compound  method  equilibrium charge state at midgap [e]
free-standing 2H-MoSe2 monolayer with S at the Se site  rev-vdW-DF2  0.00